First-principles data

## hydroxylated monoclinic ZrO₂(1̄11) surface (4.5 bridging OH/nm²), surface Zr atom (bonded to 6 O, and to N of the adsorbate; 1.3 Å below the adsorbate-free surface's top heavy atom) beside intact adsorbed SiMe2(NMe2)2, coverage 0.75 × 10¹⁴ cm⁻²
r²SCAN ΔSCF on r²SCAN+rVV10 geometries results
remark: its lab check passed, but had no case like this; its calibration, in a metal, may not carry over; a bond of the surface opens; less sure for a transition metal in a compound
BE(Zr 3d5/2) relative to E_vac of the surface prior to adsorption (single-line experimental calibration): 186.30 eV